## C2H5N3NaO4PS (P-1)
r2SCAN+rVV10 results
hole mass 4° off the bc-plane normal: 17 m₀

## C12H12N2O7 (P2_12_12)
r2SCAN+rVV10 results
mh* (∥ c): 1.3 m₀
m*h,a: 6.5 m₀